First-principles data

HSE06 gives AgMg2ScS4 [Cmmm] a calculated Eg^dir of 2.79 eV and a calculated band gap in the presence of spin-orbit coupling of 2.66 eV. HSE06 predicts that (ClF2)(BF4) [Amm2] has a calculated Eg^dir of 5.33 eV. HSE06+D3 gives PtSn3Se2S6 [P-3m1] a calculated Eg^dir of 1.91 eV, a density of 5.90 g/cm^3 and an energy relative to the most stable decomposition products of 25 meV atom⁻¹. HSE06 predicts that Hg3SeS2 [C2] has a calculated Eg^dir of 2.12 eV. SCAN predicts that calcium ferrite-type strontium scandate has a calculated Eg^dir of 3.99 eV. HSE06 gives ZnMn3O7 [P63] a calculated Eg^dir of 3.33 eV. r²SCAN+U predicts that orthorhombic CuTa2O6 [Pmmm] has a calculated Eg^dir of 1.90 eV. HSE06 predicts that phosphorus trifluoride (PF3) [Pna21] has a calculated Eg^dir of 7.28 eV. HSE06 gives BaRu2H6 [P41212] a calculated Eg^dir of 1.95 eV. HSE06 gives Hf(CN2)2 [Pbcn] a calculated Eg^dir of 3.85 eV. r²SCAN gives hexagonal nickel selenide a calculated Eg^dir of 0.58 eV. HSE06 predicts that Na7BiMg2HgTeO12 [C2] has a calculated Eg^dir of 2.84 eV.